First-principles data

Crystal	Space group	Theory	Result
triclinic K2P7I11	P1, no. 1	r2SCAN+rVV10	density 3.59 g/cm³; energy above competing phases 60 meV/atom; cohesive energy 2.46 eV/atom
rhombohedral lanthanum nickel oxide (La3NiO4)	R-3m, no. 166	r2SCAN meta-GGA	formation energy -3.06 eV per atom